{"formula": "AlTe", "sg": "P63/mmc", "xc": "a model fitted to full electron-phonon transport (PBEsol, on bands fitted to HSE06's, with spin-orbit coupling)", "best power factor with holes, as a mean over directions, by a model fitted to full matrix elements [μW/(cm K²)]": 8.2}
{"formula": "magnesium tetraphosphide (MgP4)", "sg": "P21/c", "xc": "a model fitted to full electron-phonon transport (PBEsol, on bands fitted to HSE06's)", "best power factor with holes, as a mean over directions, by a model fitted to full matrix elements [μW/(cm K²)]": 8.0, "best power factor with electrons, as a mean over directions, by a model fitted to full matrix elements [μW/(cm K²)]": 11}